Calculated properties

DFT (PBEsol) gives RuPtNi2Ge4 (space group Pm) (-1.2% biaxial strain in the (001) plane) a lattice constant a of 5.305 Å, a lattice constant b of 3.503 Å, a lattice constant c of 6.166 Å, a density of 10.20 g/cm³, a mean distance to the nearest neighbour of 2.402 Å and a shortest distance from Ni to its first shell of neighbours of 2.404 Å. DFT (PBEsol) predicts that Sc2LuF9 (space group Cmmm, no. 65) has a lowest optical phonon at the zone centre (negative if imaginary) of 16.36 cm⁻¹, a mean electronic relative permittivity of 2.179 and a long-wavelength refractive index (mean over directions) of 1.476. DFT (PBEsol) gives ordered Cd0.5Zn0.5SnO3 (space group R3, no. 146) a hole mass (harmonic mean over directions) of 2.456 m_e. rVV10 gives ordered MoS1.5Se0.5 (space group P3m1, no. 156) a calculated smallest direct gap of 1.136 eV.